Calculated properties

r2SCAN gives the (112) surface of MgPd5Te [P4/mmm] an E_surf of 1.13 J m⁻².
r2SCAN predicts that the (0001) surface of BiAlTeO6 [P312] has an E_surf of 0.83 J m⁻².
r2SCAN predicts that the (10-10) face of GaMoGe [#153] has an E_surf of 1.73 J m⁻².
r2SCAN gives the (112) face of LaAsTe [#62] an E_surf of 0.67 J m⁻².